Simulation summary

According to r2SCAN meta-GGA, BaAu2SnSi (P4/nmm) has a volume per atom of 23.6 Å^3/atom.